TaS2 in R-3m, Bi substituting for Ta, 1 in 8 by rVV10 → a 3.521 Å, unit-cell edge length c 35.59 Å, average distance from the dopant site to its 6 nearest neighbors 2.692 Å, atomic volume change ΔΩ/Ω0 5.198 %
Ba5GaSi2 in I4/mcm by r²SCAN → a 8.510 Å, unit-cell edge length c 17.18 Å
rhombohedral LaAgAl₄Ge₂ in R-3m by GGA-PBEsol → a 4.239 Å, unit-cell edge length c 31.69 Å, calculated density 5.051 g cm⁻³, mean nearest-neighbor separation 2.641 Å, closest atom–atom distance 2.575 Å
trigonal In₅GaTe₄Se₂ in P3m1 by r²SCAN → a 4.286 Å, unit-cell edge length c 21.02 Å
NbWSi3C5 in P3m1, Ta substituting for Nb, 1 in 4 by GGA-PBEsol → a 3.133 Å, unit-cell edge length c 13.51 Å, average distance from the dopant site to its 4 nearest neighbors 2.075 Å, atomic volume change ΔΩ/Ω0 0.031 %
rhombohedral Ti₃Al₂ in R-3m, tantalum-for-titanium substitution (next to 6 Al and 8 Ti), 1 in 21 by r²SCAN → a 4.483 Å, unit-cell edge length c 14.22 Å, average distance from the dopant site to its 14 nearest neighbors 2.979 Å, atomic volume change ΔΩ/Ω0 -0.044 %
orthorhombic Sc₂TiO₅ in Cmc2₁ by r²SCAN → a 3.844 Å, length of lattice vector b 10.14 Å, unit-cell edge length c 10.24 Å
LaRuCo2 in R3m, Ca substituting for La, 1 in 8 by GGA-PBEsol → a 4.116 Å, unit-cell edge length c 14.85 Å, average distance from the dopant site to its 2 nearest neighbors 2.811 Å, atomic volume change ΔΩ/Ω0 -0.379 %